First-principles data

Task: estimate the r2SCAN result for tetragonal Ni$_2$CuGa (P4/mmm, no. 123).
Answer: average atomic basin volume of nickel from Bader analysis 11.4 Å3, average atomic basin volume of copper from Bader analysis 11.0 Å3 and average atomic basin volume of gallium from Bader analysis 11.3 Å3

Q: What does r2SCAN give for orthorhombic V$_2$NiRh$_3$ (Cmmm, no. 65)?
A: The 3d orbital population per V atom (occupied states) is 3.8, the occupied V 3d band centre relative to E$_F$ is -2.43 eV, the 3d orbital population per Ni atom (occupied states) is 8.8, the occupied Ni 3d band centre relative to E$_F$ is -2.11 eV, the 4d orbital population per Rh atom (occupied states) is 8.3 and the occupied Rh 4d band centre relative to E$_F$ is -3.34 eV.

Q: What does r2SCAN+rVV10 give for monoclinic C$_6$H$_{10}$S$_2$ (P2$_1$/c, no. 14)?
A: The formation energy from the elements is -0.02 eV/atom.

Task: estimate the r2SCAN result for tetragonal La$_2$Ir$_3$AgAs$_4$ (P$\bar{4}$m2, no. 115).
Answer: ⟨q$_{Bader}$⟩(La) 1.63 e, ⟨q$_{Bader}$⟩(Ir) -0.78 e, ⟨q$_{Bader}$⟩(Ag) -0.02 e and ⟨q$_{Bader}$⟩(As) -0.22 e

Task: estimate the r2SCAN+rVV10 result for trigonal ordered Cs$_{0.5}$Rb$_{0.5}$PbSb (P3m1, no. 156).
Answer: V/N 41.1 Å³/atom

Task: estimate the r2SCAN result for monoclinic Cr$_2$HfS$_4$ (C2/m, no. 12).
Answer: g(E$_F$) 0.40 per eV per atom

Q: What does r2SCAN+rVV10 give for orthorhombic Sc$_4$SBr$_6$ (Pbam, no. 55)?
A: The ⟨q$_{Bader}$⟩(Sc) is 1.62 e, the ⟨q$_{Bader}$⟩(S) is -1.99 e and the ⟨q$_{Bader}$⟩(Br) is -0.75 e.

Task: estimate the r2SCAN+rVV10 result for monoclinic BaYAgTe$_2$Se (C2/m, no. 12).
Answer: DOS effective mass m$_d$* of the conduction band 0.84 m0, N$_c$ at 300 K 1.9e+19 per cm³, energy separation between the two lowest conduction bands 0.34 eV, m$_h$ 0.49 m0, valence band DOS mass 0.69 m0 and N$_v$ at 300 K 1.4e+19 per cm³